DFT results

tetragonal Co3GeO4 in I-42m was studied in SevenNet-0 (machine-learned potential), where its lowest optical phonon at the zone centre (negative if imaginary) equals 58.67 cm⁻¹.
Eu2H3Cl in P-3m1 (+2.4% biaxial strain in the (0001) plane, other dimensions held) was studied in HISS, where its largest spin moment on one atom equals 6.836 μB, its energy relative to the unstrained cell equals 6.584 meV/atom and its mean in-plane stress, positive in tension equals 2.547 GPa.
Within PBEsol, trigonal Mn3Mg3Se2Te4 in P3m1 is found to have a largest spin moment on one atom of 4.164 μB.
Within PBEsol+DMFT, tetragonal CuPt4Ni4 in I4/mmm ((110) biaxial strain, ε_∥ = +3%, ε_⊥ = 0) is found to have a largest lasting moment of a d shell in the paramagnet of 0.445 μB, a largest instantaneous moment of a d shell of 1.057 μB and a mass enhancement of the quasiparticles of 1.954.
cubic In2Y6O in Fm-3m was studied in LDA, where its density of states within about 0.2 eV of the Fermi level equals 0.882 states/eV per atom.
SrCu6F8 in R-3 was studied in PET-MAD-S 1.6 (machine-learned potential), where its shear modulus (Hill average) equals 15.55 GPa, its Young's modulus (Hill average) equals 43.74 GPa, its elastic constant C11 equals 92.15 GPa, its elastic constant C12 equals 65.21 GPa, its elastic constant C13 equals 67.90 GPa and its elastic constant C33 equals 119.6 GPa.
tetragonal Pb4CoRu3La2 in P-4m2 was studied in HSE06, where its formation energy equals 0.0 eV per atom.
MgPbSnSe3 in P3m1 (on the lattice of MgPbSnS3) was studied in PBEsol, where its density of states within about 0.2 eV of the Fermi level equals 0.053 states/eV per atom, its shear modulus (Hill average) equals 34.77 GPa, its Young's modulus (Hill average) equals 92.64 GPa, its elastic constant C11 equals 133.2 GPa, its elastic constant C12 equals 55.31 GPa and its elastic constant C13 equals 83.07 GPa.
MoMnNi6 in P-6m2 was studied in MACE-MPA-0 (machine-learned potential), where its bulk modulus equals 206 GPa.
Within HSE06, Ta2GaC in R-3m is found to have a volume of 14 Å³ per atom.
Within r2SCAN, Hg2SeTe in P-4m2 is found to have a volume of 33 Å³ per atom.
Within PET-OMAD-S (machine-learned potential), Ga5P2As2Sb in R3m is found to have a bulk modulus of 65 GPa.
Within SOGGA, rhombohedral Cd3HgSe2Te2 in R3m (-2% (10-10) biaxial strain) is found to have an energy relative to the unstrained cell of 5.267 meV/atom and a mean in-plane stress, positive in tension of -1.284 GPa.
tetragonal AgMn2Ta3 in P4/mmm (in the Hf3Mn2Ag lattice) was studied in r2SCAN, where its computed band gap equals 0.0 eV.
Within r2SCAN, Au3Ag4Cu2Bi3 in P3m1 is found to have a formation energy of 0.2 eV per atom.
tetragonal HfAg2BeS4 in I-42m was studied in PBEsol (remark: without LO-TO splitting), where its highest zone-center phonon equals 478 cm⁻¹.